Simulation summary

Task: estimate the r2SCAN+rVV10 result for Zr2AgAuZn2 (P-6m2) (at 2.5 GPa).
Answer: density of states within about 0.2 eV of the Fermi level 0.529 states/eV per atom